Task: estimate the r2SCAN result for the Al(Zr)–La(Zr) complex in HfZrO4 (space group Pc, monoclinic) (polar orthorhombic phase, alternating Hf/Zr (001) layers, charge state -2).
Answer: Bader charge of one O atom 4.1 Å from the defect center -1.31 e and Bader charge of one Hf atom 4.9 Å from the defect center 2.64 e

Task: estimate the r2SCAN result for the Y(Hf)–V(O) complex in baddeleyite-type HfO2 (charge +1, on the O site with 3 Hf at 2.04 to 2.14 Å, atom: O with 2 Hf at 1.99 to 2.09 Å and 1 Y at 2.24 Å, 2.2 Å from the defect).
Answer: net Bader charge on O in the ground state -1.32 e and change in O Bader charge relative to the perfect crystal -0.03 e

Q: What does r2SCAN on r2SCAN+rVV10 geometries give for a surface O atom (bonded to 3 Cu, and to B of the adsorbate; 0.1 Å below the adsorbate-free surface's top heavy atom) beside reacted B2H6 (rearranged) on bare Cu2O(111) (coverage 0.81 per nm²) (remark: another termination may be more stable; the surface is metastable, as it has a lower form; includes a rearrangement of the slab; other products may be lower)?
A: The net Bader charge of the oxygen atom in the ground state is -1.31 e and the q_Bader(O) with the core hole (hole charge included) is -0.85 e.

Task: estimate the r2SCAN on r2SCAN+rVV10 geometries result for an O atom (in C6H18N3O3Ti; bonded to O and C, and to Ti of the surface) of the adsorbed product of the step O-Ti(NMe2)3* + O3 → O-Ti(NMe2)2(NMeCH2-OOOH)* (earlier: Ti(NMe2)4 binds at O-H and loses NMe2 as HNMe2) on hydroxylated anatase TiO2(001), with 4.7 terminal OH per nm² (coverage 0.78 per nm²) (remark: the real surface's full reconstruction is left out; the product may have lower forms; less sure, as electrons probably drifted into a level that the hole pulls down).
Answer: q_Bader(O) with the core hole (hole charge included) -0.35 e and number of electrons gained by the adsorbate on core-hole formation from Bader analysis, which overestimates the charge transfer 0.14

Task: estimate the r2SCAN on r2SCAN+rVV10 geometries result for a surface O atom (bonded to H and Zr, and to Si of the adsorbate; 0.4 Å above the adsorbate-free surface's top heavy atom) beside intact adsorbed SiHCl3 on hydroxylated monoclinic ZrO2(-111), with 4.5 bridging OH per nm² (coverage 0.75 per nm²) (remark: at best metastable, as a reacted form is lower; a bond of the surface opens).
Answer: net Bader charge of the oxygen atom in the ground state -1.46 e and q_Bader(O) with the core hole (hole charge included) -0.90 e

Q: What does r2SCAN on r2SCAN+rVV10 geometries give for an O atom (bonded to H and P; one of 2 alike) of intact adsorbed BuPO3H2 on clean Ru(0001) (coverage 0.63 × 10¹⁴ cm⁻²)?
A: The net Bader charge of the oxygen atom in the ground state is -1.45 e, the q_Bader(O) with the core hole (hole charge included) is -0.95 e, the number of electrons gained by the adsorbate on core-hole formation from Bader analysis, which overestimates the charge transfer is 0.51 and the range of initial-state O 1s core-level shifts among like atoms (max − min) is 0.31 eV.

Task: estimate the r2SCAN on r2SCAN+rVV10 geometries result for a surface O atom (bonded to H and Zn, and to Mg of the adsorbate; accepting an H bond from O; 0.1 Å below the adsorbate-free surface's top heavy atom) beside the adsorbed product of the step O-H* + MgCp2 → O-Mg(C5H5)* + CpH on ZnO(10-10) (wurtzite), hydroxylated, with 3.0 terminal OH/nm², 3.0 bridging OH/nm² and 3.0 H2O/nm² (coverage 0.75 × 10¹⁴ cm⁻²) (remark: the product may have lower forms).
Answer: net Bader charge of the oxygen atom in the ground state -1.34 e and q_Bader(O) with the core hole (hole charge included) -0.87 e

Task: estimate the r2SCAN result for Al on Si's site next to F on O's site in HfSiO4 (space group I41/amd) (charge 0).
Answer: Bader charge of one O atom 1.9 Å from the defect center -1.44 e, mean Bader charge on 2 O atoms at 2.2 Å from the defect centre -1.43 e, Bader charge of one Hf atom 2.7 Å from the defect center 2.73 e, mean Bader charge on 2 O atoms at 3.0 Å from the defect centre -1.48 e, Bader charge of one Hf atom 3.0 Å from the defect center 2.74 e and mean Bader charge on 2 O atoms at 3.1 Å from the defect centre -1.48 e